Computed values

## 2H-tungsten diselenide (space group P6₃/mmc), oxygen substituting for selenium (O_Se), 2H polytype, at the measured lattice, charge 0, C3v symmetry, atom: the defect's O, with 3 W as neighbours
DFT (r2SCAN) results
on-site IFC along the stiffest principal axis (rest of the lattice fixed): 15.4 eV/Å²
middle eigenvalue of the on-site force-constant matrix with all other atoms held fixed: 13.4 eV/Å²
on-site IFC (softest axis, other atoms fixed): 13.3 eV/Å²

## 4H-silicon carbide (space group P6₃mc), nitrogen interstitial next to the nitrogen interstitial (Nᵢ–Nᵢ), 4H polytype, charge 0, C1 symmetry, atom: the defect's N with the longer distance to its nearest C, with 2 C and 1 Si as neighbours
DFT (r2SCAN) results
on-site IFC along the stiffest principal axis (rest of the lattice fixed): 62.5 eV/Å²
middle eigenvalue of the on-site force-constant matrix with all other atoms held fixed: 30.6 eV/Å²
on-site IFC (softest axis, other atoms fixed): 6.29 eV/Å²

## silicon-I, substitutional magnesium atom (Mg_Si), charge +1, Td symmetry, atom: the defect's Mg, with 4 Si as neighbours
DFT (r2SCAN) results
on-site IFC along the stiffest principal axis (rest of the lattice fixed): 5.53 eV/Å²
middle eigenvalue of the on-site force-constant matrix with all other atoms held fixed: 5.50 eV/Å²
on-site IFC (softest axis, other atoms fixed): 4.95 eV/Å²

## bixbyite In2O3 (space group Ia-3), C on O's site next to N on O's site, charge +3, C1 symmetry, atom: the defect's N, with 1 C and 3 In as neighbours
DFT (r2SCAN) results
on-site IFC along the stiffest principal axis (rest of the lattice fixed): 56.8 eV/Å²
middle eigenvalue of the on-site force-constant matrix with all other atoms held fixed: 22.2 eV/Å²
on-site IFC (softest axis, other atoms fixed): 7.97 eV/Å²

## α-quartz SiO2 (space group P3221), Al on Si's site next to B on Si's site, charge -1, C1 symmetry, atom: the defect's B, with 4 O as neighbours
DFT (r2SCAN) results
on-site IFC along the stiffest principal axis (rest of the lattice fixed): 32.8 eV/Å²
middle eigenvalue of the on-site force-constant matrix with all other atoms held fixed: 25.6 eV/Å²
on-site IFC (softest axis, other atoms fixed): 17.6 eV/Å²

## β-gallium oxide (space group C2/m), carbon substituting for oxygen (C_O), charge 0, at a 3-fold site of O, Cs symmetry, atom: the defect's C, with 1 O and 3 Ga as neighbours
DFT (r2SCAN) results
on-site IFC along the stiffest principal axis (rest of the lattice fixed): 27.6 eV/Å²
middle eigenvalue of the on-site force-constant matrix with all other atoms held fixed: 25.2 eV/Å²
on-site IFC (softest axis, other atoms fixed): 14.1 eV/Å²

## zinc-blende Si₀.₅Ge₀.₅ (space group F-43m), boron substituting for germanium next to the hydrogen interstitial (B_Ge–Hᵢ), an ordered alloy, charge 0, C3v symmetry, atom: the defect's B, with 1 H and 3 Si as neighbours
DFT (r2SCAN) results
on-site IFC along the stiffest principal axis (rest of the lattice fixed): 13.6 eV/Å²
middle eigenvalue of the on-site force-constant matrix with all other atoms held fixed: 13.6 eV/Å²
on-site IFC (softest axis, other atoms fixed): 11.1 eV/Å²

## corundum (alumina), carbon substituting for aluminum next to nitrogen substituting for oxygen (C_Al–N_O), charge 0, C1 symmetry, atom: the defect's N, with 1 C and 3 Al as neighbours
DFT (r2SCAN) results
on-site IFC along the stiffest principal axis (rest of the lattice fixed): 59.4 eV/Å²
middle eigenvalue of the on-site force-constant matrix with all other atoms held fixed: 25.3 eV/Å²
on-site IFC (softest axis, other atoms fixed): 13.0 eV/Å²

## baddeleyite (zirconia), hafnium substituting for zirconium next to the hydrogen interstitial (Hf_Zr–Hᵢ), charge -1, C1 symmetry, atom: the defect's H, with 3 Zr and 4 O as neighbours
DFT (r2SCAN) results
on-site IFC along the stiffest principal axis (rest of the lattice fixed): 7.55 eV/Å²
middle eigenvalue of the on-site force-constant matrix with all other atoms held fixed: 6.62 eV/Å²
on-site IFC (softest axis, other atoms fixed): 2.91 eV/Å²
harmonic ZPE(H) − ZPE(D): 65 meV

## zinc-blende gallium arsenide (space group F-43m), hydrogen interstitial (Hᵢ), charge +1, C3v symmetry, atom: the defect's H, with 1 As and 1 Ga as neighbours
DFT (r2SCAN) results
on-site IFC along the stiffest principal axis (rest of the lattice fixed): 16.3 eV/Å²
middle eigenvalue of the on-site force-constant matrix with all other atoms held fixed: 0.44 eV/Å²
on-site IFC (softest axis, other atoms fixed): 0.44 eV/Å²
harmonic ZPE(H) − ZPE(D): 50 meV

## monoclinic hafnium oxide (space group P2₁/c), carbon substituting for oxygen next to carbon substituting for oxygen (C_O–C_O), charge -1, at a 4-fold site of O and a 3-fold site of O, C1 symmetry, atom: one of the defect's two C, with 1 C and 4 Hf as neighbours
DFT (r2SCAN) results
on-site IFC along the stiffest principal axis (rest of the lattice fixed): 28.5 eV/Å²
middle eigenvalue of the on-site force-constant matrix with all other atoms held fixed: 25.5 eV/Å²
on-site IFC (softest axis, other atoms fixed): 11.9 eV/Å²

## sinoite (disilicon dinitride oxide), missing nitrogen atom next to the hydrogen interstitial (V_N–Hᵢ), charge -2, C1 symmetry, atom: the defect's H, with 1 Si as neighbours
DFT (r2SCAN) results
on-site IFC along the stiffest principal axis (rest of the lattice fixed): 11.6 eV/Å²
middle eigenvalue of the on-site force-constant matrix with all other atoms held fixed: 3.92 eV/Å²
on-site IFC (softest axis, other atoms fixed): 3.08 eV/Å²
harmonic ZPE(H) − ZPE(D): 66 meV

## 2H-molybdenum disulfide (space group P6₃/mmc), oxygen substituting for sulfur next to the hydrogen interstitial (O_S–Hᵢ), 2H polytype, at the measured lattice, charge +1, C3v symmetry, atom: the defect's H, with 1 O as neighbours
DFT (r2SCAN) results
on-site IFC along the stiffest principal axis (rest of the lattice fixed): 45.5 eV/Å²
middle eigenvalue of the on-site force-constant matrix with all other atoms held fixed: 2.05 eV/Å²
on-site IFC (softest axis, other atoms fixed): 2.05 eV/Å²
harmonic ZPE(H) − ZPE(D): 88 meV

## carbon (C) (space group Fd-3m), monovacancy next to the hydrogen interstitial (V_C–Hᵢ), charge -1, C3v symmetry, atom: the defect's H, with 1 C as neighbours
DFT (r2SCAN) results
on-site IFC along the stiffest principal axis (rest of the lattice fixed): 32.6 eV/Å²
middle eigenvalue of the on-site force-constant matrix with all other atoms held fixed: 6.10 eV/Å²
on-site IFC (softest axis, other atoms fixed): 5.98 eV/Å²
harmonic ZPE(H) − ZPE(D): 98 meV

## beta-silicon nitride, oxygen substituting for nitrogen next to the oxygen interstitial (O_N–Oᵢ), charge -1, Cs symmetry, atom: the defect's O with the longer distance to its nearest Si, with 2 Si as neighbours
DFT (r2SCAN) results
remark: the structure may be metastable in r2SCAN
on-site IFC along the stiffest principal axis (rest of the lattice fixed): 44.9 eV/Å²
middle eigenvalue of the on-site force-constant matrix with all other atoms held fixed: 16.0 eV/Å²
on-site IFC (softest axis, other atoms fixed): 7.74 eV/Å²

## diamond-cubic Ge (space group Fd-3m), interstitial H next to interstitial O, at the measured lattice, charge +1, C2 symmetry, atom: the defect's H, with 1 O as neighbours
DFT (r2SCAN) results
on-site IFC along the stiffest principal axis (rest of the lattice fixed): 42.7 eV/Å²
middle eigenvalue of the on-site force-constant matrix with all other atoms held fixed: 4.34 eV/Å²
on-site IFC (softest axis, other atoms fixed): 0.30 eV/Å²
harmonic ZPE(H) − ZPE(D): 84 meV